magnetite (ferrosoferric oxide) (Fd-3m) | r²SCAN | mass density: 5.28 g cm⁻³ | ΔE vs. competing phases: -31 meV/atom | cohesive energy of the solid: 5.26 eV/atom | DOS at E_F: 0.45 per eV per atom; vs experimental value: density 5.17 g/cm³ (magnetite), cohesive energy 3364 kJ/mol (standard enthalpy of atomisation at 298 K)
Ga2In2AuAg3Te8 (P-4) | r2SCAN+rVV10 | mass density: 6.28 g cm⁻³ | ΔE vs. competing phases: 16 meV/atom
trisilicon tetranitride (P-6) | r²SCAN | mass density: 3.19 g cm⁻³ | ΔE vs. competing phases: 48 meV/atom | cohesive energy of the solid: 5.97 eV/atom; vs experimental value: Si3N4 (hexagonal): cohesive energy 5.93 eV per atom (atomization energy from thermochemical data at 298 K); Si3N4 (phase not stated): density 3.18 g/cm³ (whiskers)
CdHgAs4 (F222) | r2SCAN+rVV10 | mass density: 6.76 g cm⁻³ | ΔE vs. competing phases: 24 meV/atom | cohesive energy of the solid: 2.43 eV/atom
Au2Pd5O8 (Immm) | r²SCAN | mass density: 9.01 g cm⁻³ | ΔE vs. competing phases: 13 meV/atom | cohesive energy of the solid: 3.76 eV/atom | DOS at E_F: 0.12 per eV per atom
Tc6MoC (P3m1) | r²SCAN | mass density: 10.81 g cm⁻³ | ΔE vs. competing phases: 68 meV/atom | cohesive energy of the solid: 6.32 eV/atom | DOS at E_F: 0.81 per eV per atom
NiPbNa2O4 (C2/m) | r2SCAN+U | mass density: 6.59 g cm⁻³
Mn5HgTl2Rb2Te8 (Pba2) | r2SCAN+rVV10 | mass density: 5.97 g cm⁻³ | ΔE vs. competing phases: 12 meV/atom | cohesive energy of the solid: 3.12 eV/atom
HfAl6Sr7O18 (R-3) | r²SCAN | mass density: 4.43 g cm⁻³ | cohesive energy of the solid: 6.10 eV/atom
CuPdTe2 (P-3m1) | PBEsol | mass density: 8.66 g cm⁻³ | ΔE vs. competing phases: 65 meV/atom | DOS at E_F: 0.44 per eV per atom
TiRhLiO4 (Imma) | r²SCAN | mass density: 4.98 g cm⁻³ | ΔE vs. competing phases: -3 meV/atom | cohesive energy of the solid: 5.56 eV/atom; vs experimental value: TiRhLiO4 (spinel, Fd-3m): density 4.94 g/cm³ (X-ray)
VCuO3 (R-3c) | r²SCAN | mass density: 5.65 g cm⁻³ | ΔE vs. competing phases: 120 meV/atom | cohesive energy of the solid: 5.21 eV/atom | DOS at E_F: 0.36 per eV per atom